tetragonal PtAg₅(110) slab (P4/mmm, No. 123), film 4.0 angstroms in thickness; rev-vdW-DF2 (remark: doubtful); density of states within about 0.2 eV of the Fermi level 0.443 states/eV per atom
Mn2RuC6N6 (P-31m), neutral Mn vacancy, 30-atom cell; GW (G0W0@HSE06) (remark: doubtful); calculated widest gap near the Fermi level 3.183 eV
tetragonal Y₃Te₂Se(001) slab (I4/mmm, No. 139), film 9.1 angstroms in thickness; DFT-LDA (remark: doubtful); work function 3.5 eV
Fe2GeSi (P4/mmm); DFT-LDA (remark: doubtful); mean Fermi velocity 2.341 10⁵ m/s
trigonal ZnBi₂O₆(112̄0) slab (P3̄1m, No. 162), film 10.9 angstroms in thickness; DFT (PBEsol); surface energy 0.9 J/m²
monoclinic LaScI₂Br₂ (Pm, No. 6); SCAN+rVV10; volume 34 Å³ per atom
Pb2Ti4O9F2 (C2/m), neutral Pb vacancy, 34-atom cell, from the pure elements; r2SCAN meta-GGA; formation energy 5.2 eV
Cu2CdSnSeTe3 (Cm), P substituting for Te (site 2 of 2), 8.33% P; r2SCAN meta-GGA; lattice constant a 8.614 Å; lattice constant b 8.645 Å; lattice constant c 7.391 Å; mean distance from the doped site to its 4 nearest neighbours 2.374 Å; change in volume per atom -2.305 %